Computed values

r2SCAN run on monoclinic Bi3Ga2AlCd3Te3 in #9 finished: energy relative to the Cm order with 67% unlike pairs = -0.274 meV/atom
vdW-DF-C09 run on Cd2Zn3SeSTe3 in Cm, Cm order with 56% unlike pairs (remark: doubtful: it includes the strain energy of another functional's geometry) finished: energy relative to the Cm order with 67% unlike pairs = 0.445 meV/atom